Computed values

PET-OMat-S (machine-learned potential) predicts that Li6VBr4Cl4 in I4/mmm (remark: doubtful: the cell and its end members may not have kept one structure) has a ΔH_mix relative to Li6VCl8 (Fm-3m) and Li6VBr8 (Fm-3m) of 10.35 meV/atom.